Within GGA-PBE, the (001) monoclinic Ta3Ge5Si surface [C2, monoclinic] (6.8 Å thick layer) is found to have a N(E) within ~0.2 eV of E_F of 0.679 states/eV per atom.